Computed values

Q: What does DFT-r2SCAN give for LiPr₂OsO₆ (P2₁/c, no. 14)?
A: The volume is 12.3 Å3/atom.

Q: What does DFT-r2SCAN give for CsCl-type LaIn?
A: The volume is 31.0 Å3/atom.

Task: estimate the r2SCAN+rVV10 result for Sr₂ZnSbN (P2₁/m, no. 11).
Answer: volume 24.6 Å3/atom

Task: estimate the DFT-r2SCAN result for LaC₂IO₆ (C2/c, no. 15).
Answer: volume 15.2 Å3/atom

Q: What does r2SCAN+rVV10 give for Hg2WO4 (C2/c)?
A: The volume is 15.9 Å3/atom.

Task: estimate the r2SCAN+rVV10 result for CdAlAsSe (R3m, no. 160).
Answer: volume 25.1 Å3/atom

Task: estimate the r2SCAN+U+rVV10 result for BiCrO₄ (P2/c, no. 13).
Answer: volume 14.4 Å3/atom

Q: What does r2SCAN+rVV10 give for BaTeSe2 (Pm)?
A: The volume is 31.3 Å3/atom.